Simulation summary

With PBE+D4, we obtain for 4H-copper (0001) [P63/mmc, no. 194] (film 6.3 angstroms in thickness) (remark: doubtful: it includes the strain energy of another functional's geometry) a surface energy σ of 2.0 J m⁻². Measurements on Cu (Fm-3m) find a mean surface energy of 1.67 J/m² (near melting point).

With PET-MAD-S 1.6 (machine-learned potential), we obtain for a (11-20) slab of barium platinum gold arsenide Ba2PtAuAs2 [P-6m2, no. 187] (film 6.6 angstroms in thickness) a surface energy σ of 0.7 J m⁻².

With PET-OMAD-S (machine-learned potential), we obtain for a (100) slab of cobalt nickel silicide Co2NiSi6 [I4/mmm, no. 139] (film 3.8 angstroms in thickness) a surface energy σ of 1.8 J m⁻².

With PBE, we obtain for a (010) slab of Fe-Ni compound Fe3Ni2 [Fmmm, no. 69] (film 7.6 angstroms in thickness) a surface energy σ of 2.3 J m⁻².

Calculations on a (111) slab of Ti-Ag compound TiAg3 [Pm-3m, no. 221] (film 9.4 angstroms in thickness) with LDA (remark: doubtful: it includes the strain energy of another functional's geometry) yield a surface energy σ of 1.3 J m⁻².

Calculations on cubic rubidium selenide (110) (film 11.5 angstroms in thickness) with MACE-MPA-0 (machine-learned potential) yield a surface energy σ of 0.2 J m⁻².

With PBEsol, we obtain for a (11-20) slab of magnesium cadmium zinc sulfide MgCd2ZnS4 [P3m1, no. 156] (film 10.0 angstroms in thickness) a surface energy σ of 0.4 J m⁻².

With PET-MAD-S 1.6 (machine-learned potential), we obtain for a (110) slab of titanium tantalum silicide TiTaSi4 [C2/m, no. 12] (film 10.2 angstroms in thickness) a surface energy σ of 2.1 J m⁻².